First-principles data

We ran rev-vdW-DF2 on CCHCHC(CC)CC adsorbed on Ru(10-11) and found that its shortest C–Ru bond length between adsorbate and surface is 2.02 Å and its longest C-C bond length in the adsorbate is 1.50 Å.